[HSE06+D3(BJ)] Ti3NbS8 (space group P-3m1) (remark: doubtful: it includes the strain energy of another functional's geometry): E_mix (ref. TiS2 and NbS2, both P-3m1) = 8.405 meV/atom